Within r²SCAN+rVV10, UHfS4 (Imma) is found to have a Fermi-level density of states g(EF) in the presence of SOC of 0.27 per eV per atom.
HfFe6P4 (P-6m2) was studied in DFT (r2SCAN), where its Fermi-level density of states g(EF) in the presence of SOC equals 0.19 per eV per atom and its SOC-corrected cohesive energy equals 4.80 eV atom⁻¹.
RbTl2MnS4 (I-42m) was studied in r²SCAN+rVV10, where its Fermi-level density of states g(EF) in the presence of SOC equals 0.19 per eV per atom.
Sc2Ir5Sn (Pbam) was studied in DFT (r2SCAN), where its Fermi-level density of states g(EF) in the presence of SOC equals 0.43 per eV per atom.
Within r²SCAN+rVV10, ScAlPo3 (Ama2) is found to have a Fermi-level density of states g(EF) in the presence of SOC of 0.07 per eV per atom.
Zr2IrAu (Amm2) was studied in DFT (r2SCAN), where its Fermi-level density of states g(EF) in the presence of SOC equals 0.59 per eV per atom.
Within DFT (r2SCAN), La2NiCu3Sn4 (P-4m2) is found to have a Fermi-level density of states g(EF) in the presence of SOC of 0.47 per eV per atom.
Within DFT (r2SCAN), Ag2AlSnS4 (I-4) is found to have a Fermi-level density of states g(EF) in the presence of SOC of 0.16 per eV per atom.
Within DFT (r2SCAN), cubic Laves phase YbFe2 (Fd-3m) is found to have a Fermi-level density of states g(EF) in the presence of SOC of 1.42 per eV per atom.
Within DFT (r2SCAN), Ca3Ni6PdPt2 (R-3m) is found to have a Fermi-level density of states g(EF) in the presence of SOC of 0.60 per eV per atom.
Within DFT (r2SCAN), Ta3Mn3C (I41md) is found to have a Fermi-level density of states g(EF) in the presence of SOC of 0.39 per eV per atom and a SOC-corrected cohesive energy of 6.01 eV atom⁻¹.
Ni2AuAl2 (P4/mbm) was studied in DFT (r2SCAN), where its Fermi-level density of states g(EF) in the presence of SOC equals 0.40 per eV per atom.
Ta2V3Ru (R-3m) was studied in DFT (r2SCAN), where its Fermi-level density of states g(EF) in the presence of SOC equals 0.70 per eV per atom and its SOC-corrected cohesive energy equals 6.16 eV atom⁻¹.
Y3RhPt2AlSn2 (Amm2) was studied in DFT (r2SCAN), where its Fermi-level density of states g(EF) in the presence of SOC equals 0.50 per eV per atom.
V2CoIr (P4/mmm) was studied in DFT (r2SCAN), where its Fermi-level density of states g(EF) in the presence of SOC equals 1.03 per eV per atom and its SOC-corrected cohesive energy equals 5.39 eV atom⁻¹.
Within DFT (r2SCAN), Zr5Sb3 (Pnma) is found to have a Fermi-level density of states g(EF) in the presence of SOC of 0.57 per eV per atom.